[PBEsol] rhombohedral double perovskite Ba2BiTaO6, at 9 GPa: change in volume = -5.751 %